Simulation summary

Compound & Symmetry & System & Theory & Computed bandgap energy [eV] \\
\hline
GaCuOS & P2_1/c & (001) surface, slab thickness = 5.9 Å & HSEsol & 3.4 \\